wolframite-type ScTaO4, yttrium substitutional on scandium, 1/4 substitution; r²SCAN+rVV10; ΔE_sub -0.1 eV
Sr4Ca3, (110) film, about 10 Å thick ({110} on the underlying cubic axes), with Y for the outermost Ca; r²SCAN; calculated energy band gap 0.0 eV
Ge5Si (R32), neutral interstitial lithium atom, 48 atoms/cell; r²SCAN; maximum host-atom displacement 0.069 angstrom
Ti2Sn3SSe9 (P1), bismuth substitutional on selenium (site 6 of 9), 1/18 substitution; N12; density of states within about 0.4 eV of the Fermi energy 0.306 states/eV per atom
InGa3N2As2 (P3m1), neutral As vacancy (next to 3 Ga and 1 In), 32-atom cell, from the pure elements; r²SCAN (remark: doubtful); energy of formation 0.5 eV
Hf3N4 (C2/m), (001) facet, d_slab = 5.4 Å; HSEsol; calculated energy band gap 2.8 eV; vs measured: bulk Hf3N4 (cubic Th3P4 type, I-43d): band gap = 1.8 eV (nearly direct; spectroscopy combined with theory, soft X-ray spectroscopy)
Sc6As4SeS (C2); r²SCAN; ρ_calc 4.683 g/cm3; mean nearest-neighbour distance 2.690 angstrom; lattice constant a 6.668 angstrom; unit cell dimension b 11.53 angstrom; cell length c 6.661 angstrom; conventional-cell β 109.5 degrees
Mn2VGeN (I4/mcm); BEEF-vdW (remark: doubtful); ΔE_f -0.4 eV per atom
NiAs-type AlAs, bismuth substitutional on aluminum, 12.5% Bi doping; r²SCAN; lattice constant a 3.800 angstrom; cell length c 6.183 angstrom; average distance from the dopant site to its 6 nearest neighbors 2.837 angstrom; per-atom volume change ΔV/V_0 7.270 %
InAlNSb (P3m1), (11-20) facet, d_slab = 3.9 Å; PBEsol; conduction band minimum below the vacuum level 3.7 eV
Y3PdAg2 (P-3m1), (11-20) surface, 10.0 Å film; PBEsol; E_vac − E_F 3.3 eV
Ni6TiSi4 (P-6m2); HSE06; ΔE_f -0.6 eV per atom